Simulation summary

At the LAK on r²SCAN geometries level, an In atom (bonded to 5 O; 2.85 Å from the defect) at interstitial H (charge -1; as a hydroxyl; nearest metals In at 2.6 Å, Zn at 2.8 Å, In at 2.8 Å, In at 2.9 Å and In at 3.0 Å) in amorphous In-Ga-Zn-O (In:Ga:Zn = 3:1:1) (remark: such values missed their lab check, which had only other elements; a learned potential made the glass; it may ionize in a larger cell; metals trap two of the electrons, and in HSE06 such forms are almost never as stable as charge +1; includes a lasting rearrangement of the glass) shows a C_Q (e²qQ/h) of ¹¹⁵In of -300 MHz.

According to LAK on r²SCAN geometries, a Zn atom (bonded to 5 O; to 4 O without the defect; 3.78 Å from the defect) at interstitial H (charge -1; as a hydroxyl; nearest metals Zn at 2.3 Å, Zn at 2.6 Å, In at 2.7 Å, In at 2.9 Å and In at 2.9 Å) in amorphous In-Ga-Zn oxide (In:Ga:Zn = 5:1:6) (remark: such values missed their lab check; a learned potential made the glass; it may ionize in a larger cell; metals trap two of the electrons, and in HSE06 such forms are almost never as stable as charge +1; includes a lasting rearrangement of the glass; the sign means little, as η is near 1) has a ⁶⁷Zn C_Q of 18.9 MHz.

According to harmonic transition-state theory on RPBE//rev-vdW-DF2, the reaction Ir(cod)(Cp)* → Ir(Cp)* + cod* on Ir(111) precovered with 5.6 CO per nm² (1.61 nm² cell, cod: 1,5-cyclooctadiene) (remark: the barrier may be too high, as the path starts above the reactants' lowest state; DFT didn't follow the whole path; may be too fast, as any rise to the separated fragments isn't counted; the reactant is unbound in this method, so this means little) has a log10 of the rate constant of the forward reaction in s⁻¹ at 200 °C of -17.8, a log10 of the rate constant of the forward reaction in s⁻¹ at 300 °C of -12.4 and a log10 of the rate constant of the forward reaction in s⁻¹ at 400 °C of -8.6.

At the harmonic transition-state theory on optB88-vdW//rev-vdW-DF2 level, SiHCl3* → SiCl3* + H* on Ni/Si-terminated NiSi(111) with 1.3 iPr-amd per nm² (1.54 nm² cell, iPr-amd: N,N'-diisopropylacetamidinate) (remark: the same calculation in rev-vdW-DF2 missed its lab check on clean surfaces' barriers; the layer rearranges into a higher form than its reference, and a lower one may exist; may be too fast, as any rise to the separated fragments isn't counted) shows a log10 of the rate constant of the forward reaction in s⁻¹ at 200 °C of 5.9, a log10 of the rate constant of the forward reaction in s⁻¹ at 300 °C of 7.0, a log10 of the rate constant of the forward reaction in s⁻¹ at 400 °C of 7.7 and a log10(sr) at 300 °C, with sr the reactive sticking coefficient without blocking by the layer of -3.7.